Cd2Zn2SeTe3 (R3m), (11-20) surface, 11.1 Å film by PBE0 => calculated bandgap energy 2.72 eV
orthorhombic magnesium silicon nitride(010) surface (Pna21, no. 33), film 13.0 angstroms in thickness by HSE06@PBE => calculated bandgap energy 4.22 eV; vs experimental value: bulk MgSiN2 (Pna21): band gap 5.6 eV (X-ray emission and absorption)
Ge5Si9 (C2) by GFN1-xTB (tight binding) => Voigt–Reuss–Hill shear modulus 41.79 GPa, E_VRH 106.7 GPa, Hill-averaged Poisson ratio 0.277, H_V (empirical estimate) 6.311 GPa
antifluorite Mg2Ge (Fm-3m), (111) surface, 18.4 Å film by PW91 (remark: doubtful: it includes the strain energy of another functional's geometry) => specific surface energy 0.57 J/m²
tetragonal Pb1 Sn1 Te2(110) surface (P4/mmm, no. 123), film 12.7 angstroms in thickness by DFT (LDA) => electron affinity (EA) 3.86 eV
monoclinic Mo1 S6 W2 (Cm, no. 8), freestanding sheet, 2 layers thick by MACE-MPA-0+D3(BJ) (machine-learned potential) => cleavage energy E_cl 0.51 J/m²
wurtzite InSb (P63mc), (11-20) surface, 7.0 Å film by PW91 => ionization potential (IP) 4.82 eV; vs experimental value: InSb (F-43m): ionisation energy 4.77 eV (photothreshold)
orthorhombic Au1 Pd1 Sn8(010) surface (C222, no. 21), film 17.4 angstroms in thickness by DFT (LDA) => vacuum work function 4.24 eV
orthorhombic Ag6 Al1 Sn1 (Pmm2, no. 25), neutral missing tin atom (V_Sn), supercell of 32 atoms by DFT (PBE) => average outward displacement of the defect's nearest neighbors -0.052 Å, largest displacement magnitude among host-lattice atoms 0.084 Å
monoclinic O5 Ta1 V1(010) surface (P21/m, no. 11), film 9.3 angstroms in thickness by LDA+U => ionization potential (IP) 6.41 eV
Al4 Ga1 In1 Se3 Te3, freestanding sheet by HSE06@PBE => calculated bandgap energy 2.51 eV
rhombohedral Ga1 O4 Tl1 Zn1 (R3m, no. 160), neutral thallium-on-gallium antisite (Tl_Ga), supercell of 28 atoms by DFT (PBE) => calculated E_LUMO − E_HOMO 0.131 eV
rhombohedral Al1 Ga2 Sc1 Se6 (R3, no. 146) by PET-MAD-S 1.6+D3(BJ) (machine-learned potential) => bulk elastic modulus 75 GPa
rhombohedral ordered InP0.5Sb0.5(11-20) surface (R-3m, no. 166), film 4.0 angstroms in thickness by DFT (r2SCAN) => density of states N(E) averaged over approximately E_F ± 0.2 eV 0.176 states/eV per atom
tetragonal C1 Hf1 N3 Ti3 (P4/mmm, no. 123), sulfur on the nitrogen site (S_N) (next to 6 Ti), 1 out of 12 by DFT (PBE) => substitutional energy 1.28 eV
orthorhombic Ca1 Ge1(001) surface (Cmcm, no. 63), film 11.8 angstroms in thickness by DFT (r2SCAN) => vacuum work function 3.44 eV